Calculated properties

RPBE on r²SCAN+rVV10 geometries predicts that single Ru atom on Se-deficient freestanding monolayer 1T-PtSe₂, one Se atom removed from the top surface (remark: the same calculation in r2SCAN+rVV10 missed its lab check; the top is a crossing of two electronic states) has an ETS (through-sheet penetration, free atom = 0) of -1.75 eV and a ΔETS for passing through the sheet (ref. adatom on pristine sheet) of 0.84 eV. RPBE//r²SCAN+rVV10 predicts that the reaction SiHCl3(g) → SiHCl2* + Cl* (dissociative adsorption) at the two atoms of one dimer (bare Si and bare Si) on H-precovered Si(001)-(2×1), reaction site excepted, with one Ga atom as the nearest non-bonded top-layer neighbour of like type (no H on Ga, 2.36 nm² cell) (remark: r2SCAN+rVV10 missed its lab check on barriers) has a surface reaction barrier from the adsorbed reactant, E_act of 0.23 eV, a transition-state energy relative to the separated reactants of 0.41 eV, a reverse activation energy of 1.94 eV and a max(Ej − Ei) over all states i and later states j of the reaction path of 0.41 eV. r²SCAN+rVV10 predicts that lanthanum- and scandium-doped Pca2_1 HfO₂ with the two dopants on 6.25% and 6.25% of the cation sites respectively and 3.12% of the O sites vacant for charge compensation (stress-free, one quasi-random Hf28La2Sc2O62 cell) has an average transverse effective charge Z*T of La of 4.27 e, an average transverse effective charge Z*T of Hf of 5.15 e, an average transverse effective charge Z*T of Sc of 4.01 e and an average transverse effective charge Z*T of O of -2.59 e. r²SCAN predicts that an In atom (bonded to 5 O and 1 H; to 6 O without the defect; 2.25 Å from the defect) at an O vacancy holding one H (charge +1; as H on metal; the missing O was bonded to 4 In; nearest metals In at 1.9 Å, In at 2.3 Å, In at 2.3 Å, In at 2.4 Å and In at 3.8 Å) in amorphous In-Ga-Zn oxide (In:Ga:Zn = 5:1:6) (remark: not checked against measurements; a learned potential made the glass; without the cell's charged background, about 0.2 eV higher per unit of positive charge; with the core hole its sign may differ) has an initial-state ΔBE(In 1s) vs. the In mean in the defect-free film of 0.92 eV and an initial-state In 1s core-level binding energy shift relative to the same atom in the defect-free structure of 0.46 eV. r²SCAN-D4/SMD//B3LYP-D4 predicts that the aqueous cleavage of the Ge-O bond of Ge(GeH3)3-OGeH3 (a cluster model of germanium's native oxide) by OH⁻ (3 further explicit waters, etchant at 1 mol/L, associative path) (remark: this method missed its lab check; the change with temperature is unreliable; rough, as its top isn't a saddle) has a log10(k_Eyring/s⁻¹) per bond at 80 °C with 1 mol/L etchant of 6.3. HSE06 ΔSCF predicts that a C atom (bonded to 4 Si at 1.87 to 1.91 Å; 4.9 Å from the defect's centre; 3.8 Å into the 4H-SiC from the interface at the Si face (0001) of 4H-SiC) at interstitial H (charge -1; 7.1 Å into the 4H-SiC from the interface at the C face (000-1) of 4H-SiC) in a stack of nitrided SiO2 on the polar faces of 4H-SiC (remark: atoms' shifts narrowly missed their lab check; one small model of the interface) has a C 1s CLS vs. the mean BE inside defect-free 4H-SiC of -0.29 eV. r²SCAN+rVV10 gives Si-doped m-ZrO₂ (space group P21/c), 6.25 cat.% Si, with uncompensated O vacancies at 1.56% of O sites (stress-free, one quasi-random Zr30Si2O63 cell) an average transverse effective charge Z*T of Si of 3.33 e, an average transverse effective charge Z*T of Zr of 5.29 e and an average transverse effective charge Z*T of O of -2.62 e. transition-state theory with Eckart tunneling on PW6B95-D3(BJ)//ωB97X-D3(BJ) predicts that the gas-phase oxidative addition Ir(acac)(cod) + HCl → IrH(acac)(cod)Cl (acac: acetylacetonate, cod: 1,5-cyclooctadiene) (remark: the same calculation in ωB97M-V missed its lab check on rates; may be far slower at low pressure) has a log10 k_HPL at 100 °C (k in cm³/molecule/s) of -18.8, a log10 k_HPL at 200 °C (k in cm³/molecule/s) of -17.7, a log10 k_HPL at 300 °C (k in cm³/molecule/s) of -16.9 and a log10 k_HPL at 400 °C (k in cm³/molecule/s) of -16.4. scalar-relativistic ωB97M-V gives a free pair of neutral yttrium and lutetium atoms (lowest electronic state found, relative to the separate atoms) (remark: not checked against measurements) a pair interaction energy at an interatomic distance of 1.4 Å of 39.93 eV, a pair interaction energy at an interatomic distance of 1.5 Å of 26.73 eV, a pair interaction energy at an interatomic distance of 1.6 Å of 17.99 eV, a pair interaction energy at an interatomic distance of 1.8 Å of 7.848 eV, a pair interaction energy at an interatomic distance of 2 Å of 3.158 eV and a pair interaction energy at an interatomic distance of 2.2 Å of 1.236 eV. transition-state theory on HSE06-D3(BJ)//r²SCAN+rVV10 predicts that the reaction SiH2CH3* → SiH* + CH4(g) (elimination from an adsorbed fragment; the group's CH3 leaves with one of its own H atoms) at the two atoms of one dimer (Ge-SiH2CH3 and Ge-H) on otherwise H-terminated Ge(001)-(2×1) (2.56 nm² cell) (remark: not checked against measurements) has a log10 k (s⁻¹) for barrier crossing from the initial state of the path, 300 °C of -11.5, a log10 k (s⁻¹) for barrier crossing from the initial state of the path, 400 °C of -7.9 and a log10 k (s⁻¹) for barrier crossing from the initial state of the path, 500 °C of -5.1. LAK on r²SCAN geometries predicts that an O atom (neighbours Ga at 1.86 Å (which has 4 O), In at 2.10 Å (5 O), In at 2.11 Å (4 O); 3.51 Å from the defect) at an O vacancy (charge +1; the missing O was bonded to 1 In, 1 Ga and 2 Zn; nearest metals Zn at 1.8 Å, In at 2.0 Å, Zn at 2.3 Å, Ga at 2.5 Å and Zn at 3.2 Å) in amorphous phase of In-Ga-Zn-O with 1:1:2 cation stoichiometry (remark: not checked against measurements; a learned potential made the glass; it may ionize in a larger cell; this form is never the stable one in HSE06) has a ¹⁷O isotropic hfcc of -68.2 MHz, a ¹⁷O HFC tensor principal value of least magnitude of -59.7 MHz, an intermediate-magnitude ¹⁷O A-tensor principal component of -60.2 MHz and a largest-magnitude principal component of the oxygen-17 hyperfine interaction of -84.7 MHz. r²SCAN+rVV10 predicts that the antipolar Pbca phase of Hf₀.₅Zr₀.₅O₂ with 3.12% C substitution on the cation sublattice (stress-free, one quasi-random Zr16Hf15CO64 cell) has an effective coordination number of oxygen of 3.3 and an average bond length of O of 2.095 Å. PBEsol ΔSCF on r²SCAN+rVV10 geometries gives a C atom (bonded to 3 H and Si) of intact adsorbed SiMeCl3 on bare RuAl(110) (coverage 1.00 per nm²) (remark: not checked against measurements; at best metastable, as a reacted form is lower) a core-level C 1s binding-energy shift (relative to C bonded to 3 H and Si in gaseous SiMeCl3, after adding the adsorbate-free surface's work function) of -1.18 eV. LC-ωPBE-D3(BJ)/SMD//B3LYP-D4 with no outer waters gives the aqueous conversion of [Co(C2H8N2)2(H2O)2]²⁺ (octahedral, quartet, ligand bound by 4 amine N) to [Co(C2H8N2)2(H2O)2]²⁺ (octahedral, doublet, ligand bound by 4 amine N) (ligand, in any protonation state: ethylenediamine) (remark: not checked against measurements) a standard Gibbs free energy change at 25 °C of -2.8 kJ mol⁻¹. rev-vdW-DF2//r²SCAN+rVV10 predicts that the reaction AsH3(g) → AsH2* + H* (dissociative adsorption) at the two atoms of one dimer (bare Si and bare Si) on clean Si(001)-(2×1) with one subsurface C atom just below the reaction site (2.36 nm² cell) (remark: r2SCAN+rVV10 missed its lab check on barriers) has a surface reaction barrier from the adsorbed reactant, E_act of 0.47 eV, a transition-state energy relative to the separated reactants of -0.23 eV and a reverse activation energy of 2.22 eV. r²SCAN+rVV10//rev-vdW-DF2 predicts that CH₂CCH* → CH₂CC* + H* on the Mo/N-terminated β-Mo₂N(001) surface (remark: the same calculation in rev-vdW-DF2 missed its lab check; the program warned about an electronic state) has a forward activation barrier from the adsorbed reactant of 0.24 eV. rev-vdW-DF2//r²SCAN+rVV10 gives the reaction NH2* + FC6H4NH2 → C6H5FN* + NH3 on amorphous Si₃N₄ with 4.3 NH₂ and 4.3 NH per 100 Å² of surface (1.16 nm² cell) (remark: r2SCAN+rVV10 missed its lab check on barriers; its edge-sharing tetrahedra may be unusually reactive; one patch of a glass that a learned potential made; the adsorbed and transition states count from slightly different forms of the surface; the slab has a lower form) an ETS − EIS, with the adsorbed state as initial state (IS) of 1.71 eV. detailed balance with unit sticking on optB88-vdW//rev-vdW-DF2 predicts that the CH₃I/W(110) adsorption system (remark: the same calculation in rev-vdW-DF2 missed its lab check on binding energies) has a base-10 logarithm of the desorption rate constant in s⁻¹ at 200 °C of 3.1, a base-10 logarithm of the desorption rate constant in s⁻¹ at 300 °C of 5.2 and a base-10 logarithm of the desorption rate constant in s⁻¹ at 400 °C of 6.6. r²SCAN gives Cu at the Σ5 (210)[001] symmetric tilt grain boundary in fcc Al (interstitial, 2.8 solute atoms per nm²) a minimum Cu-Al distance of 2.44 Å and an expansion normal to the boundary relative to the clean boundary of 0.24 Å. B2GP-PLYP-D3(BJ)//ωB97X-D3(BJ) predicts that the EI fragmentation Al(GeH₃)Cl₂ + e⁻ → [GeH₃]⁺ + AlCl₂ + 2e⁻ (gas phase) (remark: not checked against measurements) has a thermochemical threshold at 0 K of 10.86 eV. r²SCAN+rVV10//rev-vdW-DF2 predicts that the reaction SiH4* + Cl* → SiH3* + HCl* on Ni/Si-terminated NiSi(010) (axes b < a < c) (remark: not checked against measurements; a pose with a barely broken bond is lower) has a reaction energy at infinite separation of the adsorbed species of 1.17 eV. ωB97X-D3(BJ) gives gaseous RuMeCl3⁻ (doublet, anion of: trichloro(methyl)ruthenium) (remark: a ground state's spin is unsure) a min. Hirshfeld spin on one Cl atom of 0.03 and a maximum Hirshfeld atomic spin population for Cl of 0.07. RPBE//rev-vdW-DF2 predicts that the reaction IrCl(CO)2* → IrCl(CO)* + CO* on Ir(111) has a forward activation barrier from the adsorbed reactant of 0.41 eV. optB88-vdW//rev-vdW-DF2 predicts that *SiN(C(CH₃)(NCH₃))(CH₃) dissociation to *Me-amd + *Si on Cu(111) (Me-amd: N,N'-dimethylacetamidinate) (remark: not checked against measurements) has a reaction energy at infinite separation of the adsorbed species of 0.49 eV.